Crystal; Space group; Case; Method; Result
KNaPuCl₆; Cm; -; MACE-MPA-0 (machine-learned potential); E_f -1.9 eV/atom
Al4SnSiTe2; I-4; +2% biaxial strain in the (001) plane, other dimensions held; PET-OMAD-S+D3(BJ) (machine-learned potential); "strain-induced change in total energy 7.507 meV atom⁻¹; mean biaxial stress (tension positive) 2.128 GPa"
Ag₇Pb; Fm3̄m; -; DFT (PBEsol); bulk modulus B_0 102 GPa
LiZr3O6; Cm; -; DFT (PBEsol); atomic volume 12 Å3/atom